Calculated properties

(110) monoclinic O8 Ru3 Sr2 surface [C2/m], 10.8 Å slab by HISS (remark: doubtful: this k-mesh is coarse for a metal) → IP 5.42 eV
(11-20) rhombohedral Cd1 Mg2 Te4 Zn1 surface [R3m], 9.0 Å slab by DFT-r2SCAN → IP 5.80 eV
Sr2AgO2Br [R-3m], (11-20) surface, 8.0 Å film by WC → IP 3.68 eV
PbBrI [Pnma], (001) surface, 10.6 Å film by HSEsol → IP 7.05 eV
orthorhombic Bi2O2S (bismuth oxysulfide) [Pnnm], (001) surface plane, 7.6 Å slab by DFT-PBEsol → IP 4.97 eV
orthorhombic CuInTe2 (copper indium telluride) [Pmn2_1], (100) surface plane, 8.8 Å slab by DFT (LDA) → IP 4.81 eV
monoclinic Se2 Te1 [C2], freestanding sheet, 3 monolayers by DFT (LDA) → IP 5.34 eV
(11-20) rhombohedral Ba1 F6 Os1 surface [R-3], 3.7 Å slab by DFT-HSE06 → IP 6.42 eV
(11-20) NiAs-type magnesium telluride surface, 6.3 Å slab by DFT (LDA) → IP 5.61 eV
(100) orthorhombic Ge5 Sn1 surface [Cmc2_1], hydrogen-terminated film, 12.3 Å thick by DFT (LDA) → IP 4.45 eV
NaLi2LaP2 [P-3m1], (11-20) surface, 8.6 Å film by optB88-vdW → IP 3.66 eV
Ge2O3, Se substituting for O in a sheet, 1 in 18 by rMS-RPBEl (remark: doubtful) → IP 5.72 eV
(110) orthorhombic Mg2 S2 Se1 Zn1 surface [Cmc2_1], 12.0 Å slab by SCAN+rVV10 → IP 6.68 eV
(010) orthorhombic Hg2 Mg1 S1 Se2 surface [Cmc2_1], 10.9 Å slab by HSE12s → IP 6.27 eV
(010) monoclinic Cs2 Na1 O4 V1 surface [P2_1/m], 6.1 Å slab by vdW-DF-cx → IP 4.33 eV
(100) tetragonal Ba1 Bi1 H1 Mg1 surface [P4/nmm], 9.4 Å slab by DFT-HSE06 → IP 3.56 eV
(100) monoclinic Ga3 N2 P1 surface [C2], 5.1 Å slab by DFT-PBEsol → IP 5.53 eV
orthorhombic Br1 Te1 Y1 [Pmmn], freestanding sheet, 2 monolayers by HSE03 → IP 5.87 eV
MgHgTe2 [Pmn21], (100) surface, 11.5 Å film by DFT-r2SCAN → IP 5.55 eV
YAgS2 [P-421m], (001) surface, 4.1 Å film by r2SCAN+SOC → IP 6.20 eV
In2Al2AsSb3 [P1], (010) surface, 4.4 Å film by DFT-r2SCAN → IP 5.27 eV
(100) tetragonal Na1 Rb1 S1 surface [P4/nmm], 7.0 Å slab by TASK → IP 3.53 eV
(010) monoclinic Bi1 La3 N1 P1 surface [P2_1/m], 4.3 Å slab by DFT-PBEsol → IP 3.08 eV
(010) orthorhombic ordered Hg0.2Zn0.8Te surface [Imm2], 10.9 Å slab by r2SCAN+rVV10 → IP 5.18 eV
Ni1 Rb2 Sb2, (100)-cut slab, approximately 7 Å thick, indexed in the ordered unit cell, with Bi on the outermost Sb sites by DFT-HSE06 → IP 2.90 eV
Cs2ZnSnTe4 [I-42m], (100) surface, 4.5 Å film by r2SCAN+SOC → IP 5.15 eV
tetragonal MgSeO4 (magnesium selenate) [I-4], (100) surface plane, 8.1 Å slab by DFT-PBEsol → IP 8.72 eV
Mo3S2Se4, neutral S vacancy (site 1 of 2) in a sheet, 27-atom cell by DFT-r2SCAN (remark: doubtful) → IP 5.20 eV
(11-20) hexagonal La2 Ni1 Pd1 Sb2 surface [P-6m2], 9.0 Å slab by MS-B86bl → IP 3.65 eV
(100) tetragonal As1 Au1 O4 surface [I-4], 6.0 Å slab by DFT-HSE06 → IP 8.86 eV
(11-20) rhombohedral Bi1 Cl6 Li2 Rb1 surface [R-3], 13.1 Å slab by DFT-r2SCAN (remark: doubtful: the cells may differ in a second way, such as a distortion that only some of them made, so their differences needn't come from the stated change) → IP 7.15 eV
(11-20) trigonal Ba2 Sn1 Te3 surface [P-3m1], 9.5 Å slab by HISS+SOC → IP 4.34 eV